We ran HSE06 (relaxed in HSE06) on Cl on O's site in amorphous In-Ga-Zn oxide (In:Ga:Zn = 2:3:1) (at an O site originally bonded to Ga at 1.84 Å, Ga at 1.87 Å, In at 2.07 Å, Fermi level at the conduction band minimum, against ½Cl2 and ½O2) (remark: a learned potential made the glass; not checked against measurements; one site in one model; the ion has left its site, so it's more like an interstitial near a neutral vacancy; includes a lasting rearrangement of the glass; the glass itself moved as HSE06 relaxed it) and found that its formation energy (charge -1) is 3.32 eV.

When a Ge dangling bond (backed by three Si) near the interface of SiO2 on relaxed Si0.75Ge0.25(001) (0.5 Å into the Si0.75Ge0.25 from interface 2, total charge 0, reaction: Ge• + H2 → Ge-H + H) is calculated with HISS (remark: one path at one site in one model; the same calculation in HSE06 missed its lab check), the forward barrier is 1.34 eV.

When the reaction SiH2Cl2(g) → SiH2Cl* + Cl* (dissociative adsorption) at two neighbouring top atoms (bare C and bare C) on 4H-polytype SiC(0001̄) otherwise covered by H (0.98 nm² cell) is calculated with transition-state theory on r²SCAN+rVV10 (remark: this method missed its lab check on barriers; a barrierless path may exist; a spin crossing wasn't calculated; its electronic state is in doubt), the log10 of the rate of crossing the barrier in s⁻¹ (from the gas at 1 Torr, per free site, 1100 °C) is 1.6, the log10 of the rate of crossing the barrier in s⁻¹ (from the gas at 1 Torr, per free site, 1350 °C) is 1.8, the log10 of the rate of crossing the barrier in s⁻¹ (from the gas at 1 Torr, per free site, 1600 °C) is 1.9 and the log10 of the rate constant of crossing the barrier in s⁻¹ (from the adsorbed state, 1100 °C) is 10.6.

When the aqueous conversion of [Ni(C2H6NO)(H2O)4]⁺ (octahedral, triplet, ligand bound by 1 alcohol O and 1 amine N) to [Ni(C2H7NO)(OH)(H2O)4]⁺ (octahedral, triplet, ligand bound by 1 amine N, protonated at alcohol O) (balanced by liquid water; ligand, in any protonation state: ethanolamine) is calculated with ωB97M-V/SMD//B3LYP-D4 with 12 explicit outer waters and a learned potential's vibrations (remark: not checked against measurements; unsure by about 10 kJ/mol; a structure keeps a stray imaginary mode), the standard Gibbs energy change at 25 °C is 10.0 kJ/mol.

We ran HSE06 on r²SCAN geometries on an O atom (bonded to 4 In; 3.69 Å from the defect) at an O vacancy (charge 0; the missing O was bonded to 4 In; nearest metals In at 1.9 Å, In at 2.2 Å, In at 2.6 Å, In at 2.7 Å and Zn at 3.2 Å) in a-In–Ga–Zn–O with cation ratio In:Ga:Zn = 2:1:1 (remark: such values missed their lab check; a learned potential made the glass) and found that its quadrupole coupling C_Q of ¹⁷O is -1.46 MHz.

We ran r²SCAN on Sn on N's site at the inversion domain boundary of the type IDB* on (10-10) in InN [P63mc] (charge -1) and found that its Bader charge of Sn (on the site nearest the fault plane) is -0.63 e, its distance from Sn to its nearest atom (on the site nearest the fault plane) is 2.577 Å, its Bader charge of Sn (far from the fault) is -0.57 e and its distance from Sn to its nearest atom (far from the fault) is 2.587 Å.

We ran LAK on r²SCAN geometries on an O atom (neighbours In at 2.04 Å (which has 4 O), In at 2.13 Å (5 O), In at 2.18 Å (6 O); 3.41 Å from the defect) at an O vacancy (charge +1; the missing O was bonded to 3 In; nearest metals In at 2.1 Å, In at 2.3 Å, In at 2.5 Å, Ga at 3.2 Å and Zn at 3.6 Å) in InGaZnO₄ (amorphous, low density, 4.75 g/cm³) (remark: a learned potential made the glass; it may ionize in a larger cell; this form is never the stable one in HSE06) and found that its net s spin on the atom (in its PAW sphere) is 0.006 electrons and its net p spin on the atom (in its PAW sphere) is 0.025 electrons.

We ran ωB97M-V//ωB97X-D3(BJ) on gaseous Ir(NH2)2⁻ (anion of: diamidoiridium) and found that its ground-state spin multiplicity is 1.

We ran r²SCAN+rVV10 on a free-standing (10-10) film of 6 cation layers cut from wurtzite (P63mc) ZnO (2×1 cell, with 5 H2O taken up on each face per 34 Å² cell) (remark: not checked against measurements; some molecules are loosely bound and turn easily; sensitive to the arrangement of H) and found that its magnitude of the difference between its faces' vacuum levels is 0.01 eV and its change in ionisation energy from the bare film (from the bulk band edge, mean of both faces) is 0.06 eV.

We ran PBE0-D3(BJ) on the gas-phase reaction In(OiPr)3 + H2S → In(OiPr)2(SH) + iPrOH (remark: not checked against measurements) and found that its reaction enthalpy at 298 K is -61.2 kJ/mol and its reaction entropy at 298 K and 1 bar is 43 J/(mol K).

We ran LAK on r²SCAN geometries on an O atom (bonded to 3 In and 1 Zn; 3.41 Å from the defect) at interstitial H (charge +1; as a hydroxyl; nearest metals Zn at 2.4 Å, In at 2.5 Å, Ga at 2.6 Å, Ga at 2.9 Å and In at 2.9 Å) in a-In–Ga–Zn–O with cation ratio In:Ga:Zn = 3:1:2 (remark: such values missed their lab check; a learned potential made the glass; includes a lasting rearrangement of the glass) and found that its quadrupole coupling C_Q of ¹⁷O is -2.88 MHz.

When gaseous Mo(CO)3 (name: tricarbonylmolybdenum) is calculated with binary-encounter-Bethe (BEB) theory on Hartree-Fock orbitals with an ωB97M-V threshold (remark: not checked against measurements; Hartree-Fock's electronic state may differ from DFT's), the total electron-impact ionization cross section at 10 eV is 0.839 Å², the total electron-impact ionization cross section at 12 eV is 1.79 Å², the total electron-impact ionization cross section at 15 eV is 2.98 Å², the total electron-impact ionization cross section at 20 eV is 5.31 Å², the total electron-impact ionization cross section at 30 eV is 9.38 Å² and the total electron-impact ionization cross section at 50 eV is 12.9 Å².

When a C atom (bonded to 3 H and C; one of 6 alike) of gaseous 1,4-di-tert-butyl-1,4-diazabutadiene (tBu-dad) (isolated molecule) is calculated with r²SCAN on r²SCAN+rVV10 geometries, the Bader charge of C (ground state) is 0.07 e, the Bader charge of C (with the core hole, counting its charge) is -1.08 e and the range of the initial-state C 1s shifts over the like atoms (highest less lowest) is 0.06 eV.

When a Bi dopant on an Al site in wurtzite AlN (q = +2) is calculated with HSE06 (partly with r²SCAN force constants) + T-matrix (remark: not checked against measurements; the defect's scattering is probably a little low; a weak resonance can come from the cell's size; from a small supercell, whose images affect the defect strongly), the resonant phonon-scattering frequency is 3.1 THz.

When adsorbed atomic Cl on Co/Si-terminated, (100)-oriented CoSi predosed with Si to a coverage of 16.6 × 10¹⁴ adatoms/cm² (1.56 nm² cell) is calculated with RPBE//rev-vdW-DF2 (remark: the same calculation in rev-vdW-DF2 missed its lab check on clean surfaces; the surface itself rearranges; the layer rearranges into a lower form than its reference), the adsorption energy (negative if bound) is -3.94 eV.

When an N atom (in C4H13AlN; bonded to 3 C and Al) of reacted AlH3(NEtMe2) (split into C4H13AlN (on Cu) and H (on Cu)) on bare Cu(111) (coverage 1.14 per nm²) is calculated with r²SCAN on r²SCAN+rVV10 geometries (remark: other products may be lower; the hole is probably overscreened in this small cell), the Bader charge of N (with the core hole, counting its charge) is -1.20 e and the adsorbate's gain of Bader electrons with the core hole (which overstates the charge transfer) is 0.59.

When Ru(cymene)(tmm) adsorbed on Ru(0001) precovered with 7.5 O per nm² (1.59 nm² cell, cymene: p-cymene, tmm: trimethylenemethane) is calculated with RPBE//rev-vdW-DF2 (remark: the same calculation in rev-vdW-DF2 missed its lab check on clean surfaces), the adsorption energy (negative if bound) is 0.39 eV and the change in adsorption energy from the clean surface (positive if weaker) is -0.65 eV.

We ran r²SCAN+rVV10 on one CH4 molecule in hydrogenated amorphous silicon carbide (SiC:H) with 42% H (modelled as Si40C44H60) (remark: not checked against measurements; the glass is a bond-switching model; in some cells a lower path may be missing) and found that its barrier to permeation (highest point of the easiest path through the glass, relative to the free gas, median over 5 cells) is 2.52 eV, its barrier to permeation with zero-point energy (highest point of the easiest path through the glass, relative to the free gas, median over 5 cells) is 2.66 eV, its barrier to diffusion (highest point of the easiest path through the glass, relative to the lowest site, median over 5 cells) is 2.35 eV and its barrier to diffusion with zero-point energy (highest point of the easiest path through the glass, relative to the lowest site, median over 5 cells) is 2.39 eV.

We ran DLPNO-CCSD(T)/CBS//B3LYP-D4 plus ωB97M-V/SMD solvation with no outer waters and a literature proton hydration energy on the formation of [VO₂Cl(OH)]⁻ from [VO₂Cl(H₂O)₃] in aqueous solution with release of 2 H₂O and one H⁺ (remark: the same calculation in ωB97M-V/SMD missed its lab check; the method's mean absolute error on like measurements is 4.4 log units; a large T1 diagnostic) and found that its pKa at 25 °C is -2.6.

When tetragonal (P42/nmc) ZrO₂:Sr with Sr at a cation-site fraction of 3.12% and compensating V_O at an O-site fraction of 1.56% (clamped to the polar phase's (001) plane at 0% biaxial strain, in its own lowest orientation, one quasi-random Zr31SrO63 cell) is calculated with r²SCAN+rVV10 (remark: this method missed its lab check; functionals disagree widely), the mean static permittivity (at fixed strain) is 64.1, the static permittivity normal to the film (at fixed strain, with its fourfold axis in the film's plane) is 87.6, the lowest principal static permittivity (at fixed strain) is 20.7, the middle principal static permittivity (at fixed strain) is 62.7 and the highest principal static permittivity (at fixed strain) is 108.7.

We ran CCSD(T)//ωB97X-D3(BJ) on the gas-phase dissociative electron attachment e⁻ + AlH(SiMe3) → AlH⁻ + SiMe3 (remark: not checked against measurements) and found that its thermochemical threshold energy at 0 K is 1.29 eV.

We ran ωB97M-V/SMD//B3LYP-D4 on Si–N bond scission by aqueous HF/H₃PO₄ in the SiN_x model cluster Si(NHSiH₃)₂(OH)-NHSiH₃ (3 further explicit waters, etchant at 1 mol/L, its parts already together, associative path) (remark: this method missed its lab check) and found that its electronic energy of the product complex relative to the separated reactants is -108.0 kJ/mol.

We ran RPBE on r²SCAN geometries on Re on Rh's site at the coherent twin boundary on (111) in Rh [Fm-3m] (remark: not checked against measurements) and found that its segregation energy (on the site nearest the fault plane, negative if bound) is -0.057 eV and its segregation energy (on the lowest site near the fault, negative if bound) is -0.062 eV.

When the band of the rock of SiH2 bonded to Cl and Ge (one mode per cell) at the reacting site after the step SiH2Cl2(g) → SiH2Cl* + Cl* (at two bonded surface atoms (bare Ge and bare Ge)) on otherwise H-saturated Si(110) surface (1.3 nm² cell) is calculated with PBEsol (remark: not checked against measurements; the product may have lower forms), the infrared intensity (per cell, field normal to the surface) is 0.5 km/mol.